[r²SCAN+rVV10] NiCl2(10-14) with a single NiCl2 unit added, reaction Ni(acac)2* → Ni(acac)2(g) at the added Ni atom (originally bonded to 4 Cl), simulation cell with a 1.44 nm² cross-section parallel to the surface (remark: not checked against measurements; another spin state is close in energy): E_des of the etch product = 1.77 eV